Simulation summary

According to r²SCAN shifted to the HSE06 gap, Ca2BeGe2O7 (P-421m) has a photon energy at which the direct absorption coefficient reaches 1 μm⁻¹ of 5.77 eV, a calculated blueshift of the absorption onset from the bandgap of 0.15 eV, a photon energy at which the direct absorption coefficient reaches 10 μm⁻¹ of 6.46 eV, an α_dir(589 nm) of 0.00 per μm and a theoretical maximum power conversion efficiency of a 0.5 μm thick solar cell from direct absorption of 0.0 %.

According to r²SCAN+rVV10 shifted to the HSE06 gap, C4H8Cl2CuN2O4 (C2/c) has a photon energy at which the direct absorption coefficient reaches 1 μm⁻¹ of 3.34 eV, a calculated blueshift of the absorption onset from the bandgap of 0.16 eV, a photon energy at which the direct absorption coefficient reaches 10 μm⁻¹ of 3.40 eV, an α_dir(589 nm) of 0.00 per μm and a theoretical maximum power conversion efficiency of a 0.5 μm thick solar cell from direct absorption of 1.6 %.

According to r²SCAN shifted to the HSE06 gap + spin-orbit coupling, SrAgIrF6 (P-31c) has a photon energy at which the direct absorption coefficient reaches 1 μm⁻¹ of 3.83 eV, a calculated blueshift of the absorption onset from the bandgap of 0.38 eV, a photon energy at which the direct absorption coefficient reaches 10 μm⁻¹ of 5.53 eV, an α_dir(589 nm) of 0.00 per μm and a theoretical maximum power conversion efficiency of a 0.5 μm thick solar cell from direct absorption of 0.4 %.

According to r²SCAN+rVV10 shifted to the HSE06 gap, Sr4N2AtBr (R-3m) has a photon energy at which the direct absorption coefficient reaches 1 μm⁻¹ of 2.79 eV, a calculated blueshift of the absorption onset from the bandgap of 0.11 eV, a photon energy at which the direct absorption coefficient reaches 10 μm⁻¹ of 3.43 eV, an α_dir(589 nm) of 0.00 per μm and a theoretical maximum power conversion efficiency of a 0.5 μm thick solar cell from direct absorption of 7.0 %.

According to r²SCAN+U shifted to the HSE06 gap, Li3FeIn2O6 (C2/m) has a photon energy at which the direct absorption coefficient reaches 1 μm⁻¹ of 3.85 eV, a calculated blueshift of the absorption onset from the bandgap of 0.17 eV, a photon energy at which the direct absorption coefficient reaches 10 μm⁻¹ of 4.52 eV, an α_dir(589 nm) of 0.00 per μm and a theoretical maximum power conversion efficiency of a 0.5 μm thick solar cell from direct absorption of 0.2 %.

According to r²SCAN+rVV10 shifted to the HSE06 gap, K6OSe2 (P-3m1) has a photon energy at which the direct absorption coefficient reaches 1 μm⁻¹ of 2.87 eV, a calculated blueshift of the absorption onset from the bandgap of 0.05 eV, a photon energy at which the direct absorption coefficient reaches 10 μm⁻¹ of 3.80 eV, an α_dir(589 nm) of 0.00 per μm and a theoretical maximum power conversion efficiency of a 0.5 μm thick solar cell from direct absorption of 5.8 %.

At the r²SCAN+rVV10 shifted to the HSE06 gap level, RbMgAlCl6 (P-31c) shows a photon energy at which the direct absorption coefficient reaches 1 μm⁻¹ of 6.62 eV, a calculated blueshift of the absorption onset from the bandgap of 0.09 eV, a photon energy at which the direct absorption coefficient reaches 10 μm⁻¹ of 7.16 eV, an α_dir(589 nm) of 0.00 per μm and a theoretical maximum power conversion efficiency of a 0.5 μm thick solar cell from direct absorption of 0.0 %.

At the r²SCAN+U+rVV10 shifted to the HSE06 gap level, dichromium pentoxide (Pmmn) shows a photon energy at which the direct absorption coefficient reaches 1 μm⁻¹ of 3.13 eV, a calculated blueshift of the absorption onset from the bandgap of 0.14 eV, a photon energy at which the direct absorption coefficient reaches 10 μm⁻¹ of 3.21 eV, an α_dir(589 nm) of 0.00 per μm and a theoretical maximum power conversion efficiency of a 0.5 μm thick solar cell from direct absorption of 3.1 %.